Simulation summary

* Hg4SSeTe2 (No. 156): PET-OMAD-S (machine-learned potential) (remark: without LO-TO splitting) highest zone-center phonon 246 cm-1
* NaIn2GaI4 (P2/m): WC electron effective mass 0.28 m_e